According to PBEsol, monoclinic Cd3Zn3S4Se2 in No. 5 has a calculated minimum direct band gap of 1.151 eV.
According to PBEsol, the (100) surface of Rb2CaCl2I2 in I4/mmm (10.6 Å film) has a calculated minimum direct band gap of 3.896 eV.
According to HSE06, the trigonal ZrGe2O6 (11-20) surface in No. 162 (9.8 Å film) has a calculated minimum direct band gap of 5.420 eV.
At the HISS level, the orthorhombic Sr2SiO4 (001) surface in No. 70 (6.4 Å film) shows a calculated minimum direct band gap of 5.704 eV.